formula; symmetry; case; theory; remark; result
AuAl; P2₁/m, #11; Al excess of 0.2 at.%, monoclinic cell setting with β = 92°; RPBE + dilute-defect thermodynamics; the same calculation in r2SCAN missed its lab check on diffusion in compounds; "effective Arrhenius activation energy at 300 °C for vacancy-mechanism diffusion along [010] via V_Al, vacancy formation included 1.63 eV; Ea^eff (Au_i, b axis, 300 °C), formation + migration 2.38 eV"
Al₂La; Fd-3m, #227; 0.2 at.% Al-rich; RPBE + dilute-defect thermodynamics; the same calculation in r2SCAN missed its lab check on diffusion in compounds; "apparent activation energy for diffusion by the Al vacancy mechanism at 300 °C, including vacancy formation and migration 2.61 eV; apparent activation energy for diffusion by the La vacancy mechanism at 300 °C, including vacancy formation and migration 0.77 eV; Q_eff (300 °C, Al antisite-vacancy pair, formation + migration) 1.56 eV; Q_eff (300 °C, La antisite-vacancy pair, formation + migration) 5.92 eV; total effective activation energy for diffusion by vacancy pairs (divacancies) at 300 °C, formation plus migration 2.58 eV; Ea = E_f + Em for diffusion by the Al interstitial mechanism at 300 °C, effective value 2.44 eV"